Simulation summary

At the r²SCAN+rVV10 level, a sheet of NbOI2-type TaOClBr, Cl side up and Br side down (after relaxation of an initially polar structure) (remark: it has no polar well) shows a lattice constant along the M–O chain axis of 3.835 Å, a periodicity along the halogen-bridged axis of 6.783 Å and a metal-metal distance alternation across the halogen bridges, long minus short of 0.937 Å.